Calculations on Ag1 Ba1 Ga2 In1 (space group No. 44) with rMS-RPBEl yield a calculated energy band gap of 0.00 eV.

With PBEsol+D3(BJ), we obtain for MgCdSe2 (space group R-3m) a calculated energy band gap of 0.59 eV.

With r2SCAN, we obtain for Hg1 Pb2 S5 Sn2 (space group No. 8) (biaxial ε∥ = +0.5%, (001) plane) a calculated energy band gap of 0.77 eV.

With HSE06+D3, we obtain for C4H10F4SnS2 (space group No. 14) a calculated energy band gap of 5.58 eV.

Calculations on c-hafnia with HSE06 yield a calculated energy band gap of 5.41 eV. As measured, HfO2 (phase not stated) has a band gap of 5.8 eV.

Calculations on As2 Ga3 P1 (space group No. 119) with WC yield a calculated energy band gap of 0.74 eV.

With mBJ, we obtain for As1 Cd2 Sb3 Sn2 (space group No. 5) (biaxial ε∥ = -2.25%, (100) plane) (remark: doubtful: the gap is so narrow that the bands may be crossed or inverted) a calculated energy band gap of 0.13 eV.

With PBE0, we obtain for Be1 Mg1 Se4 Zn2 (space group No. 39) a calculated energy band gap of 3.75 eV.